[r2SCAN+rVV10] polar o-phase (Pca21) ZrO2 (110) film with 8 layers of metal ions and vacuum on both sides, top and bottom surfaces each losing 1 O per 37 Å² cell and gaining 2 F per O lost, polar direction c (remark: not checked against measurements): bulk-normalized polar displacement at the slab center (component along the bulk polarization) = 88 %, magnitude of the in-plane relative cation–anion displacement in the middle of the slab = 0.254 Å, magnitude of the out-of-plane cation–anion polar displacement at the film center = 0.000 Å
[r2SCAN+rVV10] polar o-phase (Pca21) HfO2 (111) film with 2 layers of metal ions and vacuum on both sides, bulk P ∥ c, clean slab (remark: not checked against measurements): bulk-normalized polar displacement at the slab center (component along the bulk polarization) = 64 %, magnitude of the in-plane relative cation–anion displacement in the middle of the slab = 0.208 Å, polar displacement of cations relative to anions at the film center, toward the positive surface = 0.026 Å
[r2SCAN+rVV10] polar o-phase (Pca21) Hf0.5Zr0.5O2 (100) film with 6 layers of metal ions and vacuum on both sides, c-axis polarization, plane-by-plane Hf/Zr alternation, top and bottom each with 1 × (2 Cl in place of one O) per 26 Å² cell (remark: not checked against measurements): bulk-normalized polar displacement at the slab center (component along the bulk polarization) = 104 %, magnitude of the in-plane relative cation–anion displacement in the middle of the slab = 0.301 Å, polar displacement of cations relative to anions at the film center, toward the positive surface = 0.006 Å